| Crystal | Space group | System | Functional | Remark | Result |
|---|---|---|---|---|---|
| zinc-blende InP | F-43m | P on In's site next to P on In's site, charge +2, Cs symmetry, local vibrational mode: the 8th highest of 12 found about its light atoms, in a phonon gap | r2SCAN | the defect has a further local mode, which wasn't calculated; further local modes may be missing; may depend on the cell's size and k-points | fraction of the mode's kinetic energy on a P atom 2.28 Å from the defect P (smaller fraction of 2 such atoms) 0.05; fraction of the mode's kinetic energy on one P atom 2.29 Å from the defect P (larger fraction of 2 such atoms) 0.03; fraction of the mode's kinetic energy on a P atom 2.29 Å from the defect P (smaller fraction of 2 such atoms) 0.03 |
| GaN (gallium(III) nitride) | - | tin substitutional on gallium adjacent to a lithium substitutional on gallium, charge -1, Cs symmetry, local vibrational mode: the 8th highest of 9, in a phonon gap | r2SCAN | - | kinetic energy distribution (KED) fraction for the Li atom in the defect 0.28; proportion of the vibrational mode's kinetic energy carried by an N neighbour 2.00 Å away from the Li of the defect (greater share of 2 such neighbours) 0.20; fraction of the mode's kinetic energy on an N atom 2.00 Å from the defect's Li (smaller fraction of 2 such atoms) 0.17; mode KE fraction on one nearby Ga 0.06; tilt of the defect Li atom's oscillation direction away from the c-axis 86 deg |